Simulation summary

compound, space group, system, method, remark, result
Si4GeSn3, Cmm2, -, DFT-r2SCAN, -, "near-Fermi-level density of states (DOS, window half-width ≈ 0.2 eV) 0.016 states/eV per atom"
Hf-W-Ga compound HfW5Ga2, P-4m2, -, DFT-r2SCAN, -, density 16.15 g/cc; mean nearest-neighbour distance 2.582 Å; unit-cell parameter a 5.034 Å; c 5.021 Å; mean first-shell distance at the W site 2.633 Å
niobium nickel silicide (NbNi2Si2), I4/mmm, -, DFT-PBEsol, -, average volume per atom 13 Å³/atom
strontium calcium oxide (SrCaO2), P4/mmm, under 6 GPa, PET-OMAD-S (machine-learned potential), -, lowest optical-branch frequency at the BZ center (negative for an imaginary mode) 147.3 1/cm; average lattice thermal conductivity at 300 K 9.559 W/m·K; lattice contribution to the thermal conductivity normal to the c axis at 300 K 10.29 W/m·K; c-axis component of the lattice thermal conductivity tensor at 300 K 8.100 W/m·K; isotropic average of the lattice thermal conductivity tensor at 300 K in the absence of isotopic disorder 9.643 W/m·K
AlGa4Sb3As2, Imm2, -, DFT-PBEsol, -, average volume per atom 26 Å³/atom
Lu-Rh-Au compound LuRhAu2, P4/mmm, constrained to the ScRhAu2 lattice, HISS, -, lowest optical-branch frequency at the BZ center (negative for an imaginary mode) 112.0 1/cm
Zn3Mg2STe4, R3m, -, DFT-PBEsol, without LO-TO splitting, highest Γ-point phonon frequency 365 1/cm
tantalum niobium titanium nitride (TaNbTiN3), Amm2, -, DFT-r2SCAN, -, average volume per atom 10 Å³/atom
hafnium vanadium molybdenum silicide (Hf6VMoSi4), C2/m, -, MS0, -, energy relative to the composition-weighted average of Hf3MoSi2 and Hf3VSi2 in their Cmmm forms 2.807 meV per atom
Zr-Ti-Co-Sn compound Zr2TiCo6Sn3, Immm, -, r²SCAN+rVV10, -, total magnetic moment per atom 0.5 μ_B/atom
ruthenium palladium nickel silicide (RuPdNi2Si2), P4mm, -, DFT-HSE06, -, lowest optical-branch frequency at the BZ center (negative for an imaginary mode) 140.5 1/cm
Ag2CO3, P21/m, at 12 GPa, DFT-r2SCAN, -, Debye characteristic temperature from elastic data 303.6 K
ZrHf2Se2Te4, P3m1, uniaxially strained by -0.8% along [11-20], mBEEF, -, computed E_gap 0.0 eV
zinc gallium zirconium nitride (ZnGa2ZrN4), I-4, -, DFT-PBEsol, without LO-TO splitting, highest Γ-point phonon frequency 692 1/cm
zirconium tin oxide (ZrSnO4), Cmmm, -, rigid-ion Morse (force field), -, lowest optical-branch frequency at the BZ center (negative for an imaginary mode) 157.7 1/cm
TaIrSi, F-43m, -, mTASK, -, computed lowest direct band-gap energy E_dir 2.080 eV